DFT results

La–vacancy complex in HfO2 with the vacancy on an adjacent fourfold site at Δμ(O) = −4.1 eV; HSE; first-electron relaxation energy 1.16 eV; optical trap energy of the first electron 3.33 eV
monovacancy in ZrO2 (CN = 4 site, Δμ(O) = −2 eV); VASP (PBEsol, Makov-Payne); first-electron relaxation energy 0.976 eV; optical trap energy of the first electron 2.40 eV; effective correlation energy U 0.334 eV; binding energy (BE) 0.000 eV
Y2O3 containing an isolated gallium atom at chemical potential Δμ(O) = −3 eV; VASP (PBEsol, Makov-Payne); first-electron relaxation energy 1.14 eV; optical trap energy of the first electron 1.38 eV; effective correlation energy U -0.564 eV; binding energy (BE) 0.000 eV